First-principles data

| Formula | Symmetry | Method | Modulus of rigidity [GPa] | Young's modulus [GPa] |
|---|---|---|---|---|
| La₂Cu₂In | P4/mbm | r²SCAN | 21 | 57 |